Simulation summary

Compound, System, Functional, Remark, (2+/0) transition level above the valence band [eV]
m-hafnium(IV) oxide, "selenium-on-oxygen substitution, 4e Wyckoff site with mixed coordination by hafnium (3) and oxygen (1), ⟨d⟩ = 2.19 Å over all neighbours", G₀W₀@r2SCAN + r2SCAN relaxation energies, the host's gap may be too narrow; the carriers probably lie mostly on the host's atoms; not converged with the cell's size; not checked against measurements, 2.35